Simulation summary

formula; symmetry; system; method; remark; ω_max(Γ) [cm⁻¹]
BaCa2Br6; P-31m; -; LDA; without LO-TO splitting; 224
Ti2In; Cmcm; -; PET-MAD-S 1.6 (machine-learned potential); without LO-TO splitting; 254
BNbO4; I-4; on the lattice of BVO4; PET-OMat-S (machine-learned potential); without LO-TO splitting; 1019
Ga4AsSb3; P-4m2; -; r2SCAN; without LO-TO splitting; 245
MgLaPd2Al; I-4m2; -; HSEsol; without LO-TO splitting; 309
AgCuIn2Te4; I-4; at 2 GPa; PBEsol; without LO-TO splitting; 188
magnesium cyanamide; R-3m; -; r2SCAN; without LO-TO splitting; 2176
TiRhAl6; P4/mmm; -; HISS; without LO-TO splitting; 378